First-principles data

At the PBEsol level, K2MgF4 [I4/mmm] shows a theoretical band gap of 6.58 eV.